At the PBEsol level, the magnesium rhodium silicide Mg2Rh2Si (space group P4/mbm) shows a heat of formation of -0.65 eV per atom. According to r2SCAN+rVV10, the Fe(Mg) defect in calcium magnesium nitride Ca3MgN (space group Pm-3m) (site fraction 1/8) (remark: doubtful: the cells may be in different spin or electronic states, so their differences needn't come from the stated change) has a mean density of states in a window of roughly ±0.4 eV centred on E_F of 0.485 states/eV per atom. At the rVV10 level, Bi2STeI2 (space group Pm) (remark: without LO-TO splitting) shows a highest optical phonon frequency at Γ of 216 cm-1. At the MACE-MPA-0 (machine-learned potential) level, a neutral Ni-on-Pt antisite (site 3 of 3) in Sr2Pt4NiGe3 (space group P-4m2) (30-atom cell, from the pure elements) shows a formation energy E_f of 0.73 eV. At the MACE-MPA-0 (machine-learned potential) level, the (001) surface of NiV2S4 (space group C2/m) (10.4 Å film) shows a γ_surf of 1.29 J m⁻². At the PBEsol level, MoNi4Pd2Zn intermetallic (space group P-4m2) shows a calculated band gap of 0.00 eV. According to r²SCAN, Sc3As2S (space group P-3m1) has a heat of formation of -1.82 eV per atom. According to r2SCAN+rVV10, the neutral V(Ni) defect (site 1 of 3) in Ru2CoNi3Al6 intermetallic (space group P3m1) (36-atom host supercell) has a mean density of states in a window of roughly ±0.4 eV centred on E_F of 0.398 states/eV per atom.